{"formula": "Zn₂ScCa", "sg": "P4/mmm, no. 123", "xc": "DFT-r2SCAN", "plasma frequency [eV]": 4.35, "r.m.s. Fermi speed [×10⁵ m/s]": 5.45, "product of resistivity and mean free path [×10⁻¹⁶ Ω m²]": 15.1, "lowest free-carrier plasma energy [eV]": 3.68, "ħω_p (max) [eV]": 5.46, "ρ × λ (best axis) [×10⁻¹⁶ Ω m²]": 10.3}
{"formula": "Ga₂Au₃Mg₃", "sg": "C2/m, no. 12", "xc": "DFT-r2SCAN", "mean Bader charge on magnesium atoms [e]": 1.61, "mean Bader charge on gold atoms [e]": -1.56, "mean Bader charge on gallium atoms [e]": -0.07}
{"formula": "BaO₂F₃", "sg": "P1̄, no. 2", "xc": "r2SCAN+rVV10", "bulk/shear modulus ratio": 2.12, "longitudinal sound velocity [km/s]": 2.81, "transverse sound velocity [km/s]": 1.51, "mean sound velocity vm [km/s]": 1.69, "Debye temperature TD [K]": 197, "minimal lattice thermal conductivity (k_min) [W/(m·K)]": 0.50}
{"formula": "Tl2NiMn2O6", "sg": "R-3", "xc": "r2SCAN+U+rVV10", "valence band effective density of states Nv at 300 K [cm^-3]": 3.4e+18, "energy offset ΔE to the next same-spin valence band [eV]": 0.62, "splitting between the highest spin-up and highest spin-down valence states [eV]": 0.08}
{"formula": "Al₇Pd₂Sc₃", "sg": "R3̄m, no. 166", "xc": "DFT-r2SCAN", "plasma frequency [eV]": 4.08, "r.m.s. Fermi speed [×10⁵ m/s]": 4.89, "product of resistivity and mean free path [×10⁻¹⁶ Ω m²]": 15.2, "lowest free-carrier plasma energy [eV]": 2.89, "ħω_p (max) [eV]": 4.56, "ρ × λ (best axis) [×10⁻¹⁶ Ω m²]": 12.4}
{"formula": "WLa₂Te₆O₁₈", "sg": "P3c1, no. 158", "xc": "r2SCAN+rVV10", "E_above_hull [meV per atom]": 3, "cohesive energy Ec [eV atom⁻¹]": 4.96, "crystal density [g/cm3]": 6.25, "DFT+SOC formation energy [eV atom⁻¹]": -1.868}
{"formula": "BaNi2Sn2", "sg": "P4/nmm", "xc": "DFT-r2SCAN", "bare intraband plasma frequency ħω_p [eV]": 3.88, "smallest eigenvalue of the unscreened plasma frequency tensor [eV]": 2.78, "lowest plasmon energy [eV]": 11.56, "−ε1/ε2 at 633 nm": 0.38, "solar-weighted absorptance of an optically thick sample [%]": 42, "light transmittance τv of a 10 nm layer [%]": 42}
{"formula": "SrCaLa2Rh", "sg": "P4/mmm", "xc": "DFT-r2SCAN", "first-neighbor distance r(La–Rh) [Å]": 2.81, "first-neighbor distance r(Ca–Rh) [Å]": 3.01, "first-neighbor distance r(Sr–Ca) [Å]": 3.97}
{"formula": "Sn₂NiTe₂F₂", "sg": "P4̄m2, no. 115", "xc": "DFT-r2SCAN", "EFG tensor eigenvalue Vzz for Ni [×10²¹ V/m²]": 2.90, "ηQ(Ni)": 0.00, "magnitude of e²qQ/h at the Ni site [MHz]": 11.4, "frequency of the uppermost Ni NQR line [MHz]": 5.68, "EFG tensor eigenvalue Vzz for Sn [×10²¹ V/m²]": 6.66, "ηQ(Sn)": 0.44}
{"formula": "Zn₄FeZr₅", "sg": "P4/mmm, no. 123", "xc": "DFT-r2SCAN", "first-neighbor distance r(Zr–Fe) [Å]": 2.79, "first-neighbor distance r(Zr–Zn) [Å]": 2.87}
{"formula": "Au₅RhMg₆", "sg": "Cmmm, no. 65", "xc": "DFT-r2SCAN", "mean Bader charge on magnesium atoms [e]": 1.62, "mean Bader charge on rhodium atoms [e]": -1.62, "mean Bader charge on gold atoms [e]": -1.61}
{"formula": "Pt₃Co₂", "sg": "I4/mmm, no. 139", "xc": "DFT-r2SCAN", "remark": "metallic, and in good metals electrons carry most of the heat", "electronic thermal conductivity at 300 K from the Wiedemann–Franz law (PBEsol) [W/(m·K)]": 170, "bulk/shear modulus ratio": 2.41, "longitudinal sound velocity [km/s]": 4.66, "transverse sound velocity [km/s]": 2.41, "mean sound velocity vm [km/s]": 2.70, "Debye temperature TD [K]": 335, "minimal lattice thermal conductivity (k_min) [W/(m·K)]": 0.92}
{"formula": "Ti₂ZnMgO₆", "sg": "C2/c, no. 15", "xc": "DFT-r2SCAN", "mh* along b [m0]": 3.0, "hole effective mass at 25° from [101] [m0]": 3.7, "hole effective mass at 8° from [101̄] [m0]": 7.2}
{"formula": "Li4CoTiO6", "sg": "C2", "xc": "r2SCAN+U", "EFG tensor eigenvalue Vzz for Co [×10²¹ V/m²]": 14.8, "ηQ(Co)": 0.16, "magnitude of e²qQ/h at the Co site [MHz]": 150, "frequency of the uppermost Co NQR line [MHz]": 32.1, "EFG tensor eigenvalue Vzz for Ti [×10²¹ V/m²]": 1.61, "ηQ(Ti)": 0.06}
{"formula": "C₁₀H₁₂Cl₂CuO₆", "sg": "C2/c, no. 15", "xc": "r2SCAN+rVV10", "electron effective mass m* [m0]": 3.40}
{"formula": "Ga₂CuY₂", "sg": "C2/m, no. 12", "xc": "DFT-r2SCAN", "abs. cross section per particle volume (small sphere in water, 400–700 nm) [μm²/μm³]": 21, "abs. cross section per particle volume (small sphere in water, 700–1350 nm) [μm²/μm³]": 6.2}